Simulation summary

B20 MnGe(001) surface, 7.0 Å thick film by PBEsol => nearest-neighbor distance averaged over all atoms 2.412 angstrom, geometric slab thickness excluding atomic radii 5.634 angstrom, shortest interatomic distance 2.377 angstrom
monoclinic W2MoSi6(100) surface in #12, 11.8 Å thick film by PBEsol => N(E) within ~0.2 eV of EF 0.337 states/eV per atom
tetragonal Mg2SSe in #115, Cl(Se), 1 out of 8 by PBEsol+D3(BJ) (remark: doubtful: it includes the strain energy of another functional's geometry) => substitution energy E_sub 0.91 eV
ThSi2-type BaGe2(110) surface, 8.3 Å thick film by PBEsol => N(E) within ~0.2 eV of EF 0.428 states/eV per atom
hexagonal MoCrC2 in #194, Vac(C)^{0}, 32-atom simulation cell by r²SCAN+rVV10 => N(E) within ~0.4 eV of EF 0.395 states/eV per atom
tetragonal Al in #139, Fe(Al), 1 out of 36 by r2SCAN => N(E) within ~0.4 eV of EF 0.378 states/eV per atom, spin polarization near EF -6.72 %, total magnetic moment per cell 2.117 Bohr magnetons, largest atomic spin magnetic moment 2.403 Bohr magnetons
orthorhombic MoPAs in #36 by PBE => formation energy -0.41 eV atom⁻¹
monoclinic Bi2Sb2SeTe5 in #6 by PBE+D3(BJ) => volume per atom 31.8 Å^3/atom
tetragonal SnGeO4(100) surface in #113, 4.6 Å thick film by r2SCAN => conduction band minimum below the vacuum level 5.63 eV
Mo3Se2S4, sheet by PBE => lattice constant a 5.584 angstrom, thickness t measured between outermost atomic centres 3.451 angstrom
monoclinic InGa5P3As3 in #6 by PW91 => volume per atom 23.3 Å^3/atom
defect chalcopyrite MnGa2S4, Zn(Ga) (site 2 of 2), with 25% zinc by PBE => total magnetic moment per cell 9 Bohr magnetons, largest atomic spin magnetic moment 3.869 Bohr magnetons